formula; symmetry; case; functional; result; measured
B; Pnnm; -; HSE06 with spin-orbit coupling where it matters, averaged at 300 K, over all directions; ⟨mh*⟩ (HSE06) 0.54 m_0; B (β-rhombohedral, R-3m): hole mass 1.8 m_e
rhombohedral Mg2GaCr3S8; R-3m, No. 166; -; r2SCAN+rVV10; E_f -1.2 eV/atom; -
hexagonal YFe3; P63/mmc, No. 194; -; r²SCAN; E_f 0.0 eV/atom; -
defect chalcopyrite manganese thiogallate; -; -; r2SCANh; "largest local moment 4.30 Bohr magnetons; μ_0M_s 0.00 T; E(lowest non-FM order) − E(FM) -4 meV per magnetic atom"; -
Zr2V3Ru; P63/mmc; -; r²SCAN; "theoretical density 7.33 g/cc; formation energy with respect to competing phases 12 meV atom⁻¹; cohesive energy 5.54 eV/atom; total DOS at the Fermi energy 0.73 per eV per atom"; -
Y4InTe3; Pm-3m; -; r2SCAN+rVV10; magnetization M 0.0 μB per atom; -
(101) tetragonal Fe4Co surface; I4/mmm, No. 139; -; r²SCAN; surface energy per unit area 2.8 J/m^2; -
gratonite (Pb9As4S15); -; neutral missing S atom; r2SCAN+rVV10; M_tot(with vacancy) − M_tot(pristine) 0.00 Bohr magnetons; -